crystal	space group	case	method	remark	result
Sr7GdAg8SiO4(AsO4)7	Cm	-	DFT-r2SCAN	the magnetic order is undecided	largest atom-resolved magnetic moment 6.86 μ_B; J_s 0.10 T; magnetic energy difference ΔE = E_other − E_FM (lowest-energy other order) 0.0 meV per magnetic atom
titanium nitride fluoride (TiNF)	Pmmn	-	DFT-r2SCAN	-	ε_elec from r2SCAN 7.34
Li12InAl3Sb8	P-4	-	r²SCAN+rVV10	-	bulk modulus B 36 GPa
W5MnC6	P-62m	-	DFT-r2SCAN	-	average volume per atom 10.1 Å^3/atom
(100)-oriented Cd6InO8 surface	Fm-3m	slab: large	BEEF-vdW, on RPBE's structures	-	BEEF-vdW-computed energy of adsorption for OH 0.69 eV; BEEF-vdW-computed energy of adsorption for OOH 3.93 eV; BEEF-vdW adsorption energy of OH relative to that of OOH -3.24 eV
K13Sc24S40	Cm	-	r²SCAN+rVV10	-	density 2.86 g cm⁻³; energy relative to the most stable decomposition products 26 meV/atom; cohesion energy 5.16 eV atom⁻¹; density of states at the Fermi level 0.14 per eV per atom
CsMgScSe3	Cmcm	-	DFT-HSE06	-	calculated band gap 2.79 eV
ScCo4B4	P2/c	-	DFT-r2SCAN	-	modulus of elasticity in shear 115 GPa; Young's modulus E 296 GPa
In3GaAl4As8	P-4	-	DFT-r2SCAN	-	average volume per atom 24.8 Å^3/atom
(130)-oriented Zr3ZnO surface	Cmcm	-	DFT-r2SCAN	-	γ_surf 1.63 J/m^2
TaWB2	C2/m	-	RPBE	-	RPBE ΔE_ads(*N) -1.02 eV
La2AlRhO6	Pmc21	(010) surface	DFT-r2SCAN	may be polar	γ_surf 2.30 J/m^2
(120)-oriented Zn2SnSiN4 surface	Pna21	-	r²SCAN+rVV10	-	γ_surf 1.93 J/m^2
ZrTi35N42	P1	-	DFT-r2SCAN	-	net spin moment 0.00 μB per atom
(111)-oriented CaCuGe3 surface	Pm-3n	-	DFT-r2SCAN	perhaps lowered by a distortion	γ_surf 0.52 J/m^2
Th2S3F2	Ia-3d	-	DFT-r2SCAN	-	net spin moment 0.00 μB per atom
Cs2WO3	Immm	-	r²SCAN+rVV10	-	ΔE_f -1.86 eV atom⁻¹
ErSnTe	P4/nmm	-	DFT-r2SCAN	-	ΔE_f -1.06 eV atom⁻¹
KZnRhSe3	R3m	-	DFT-HSE06	-	calculated band gap 2.01 eV
Mn35Sb2O40	P-1	-	r²SCAN+U	-	net spin moment 0.06 μB per atom
Ba3CaLa2Fe6O16	P4mm	-	r²SCAN+U	-	bulk modulus B 141 GPa
LaSbI6	P1	-	DFT-r2SCAN	-	density 4.89 g cm⁻³; energy relative to the most stable decomposition products 35 meV/atom; cohesion energy 2.79 eV atom⁻¹
Sn2SbTe	R-3m	-	r²SCAN+rVV10	-	density 6.54 g cm⁻³; energy relative to the most stable decomposition products 41 meV/atom; cohesion energy 3.17 eV atom⁻¹; density of states at the Fermi level 0.41 per eV per atom
NiMnSn2O6	R-3	-	r²SCAN+U	the magnetic order is undecided	net spin moment 0.00 μB per atom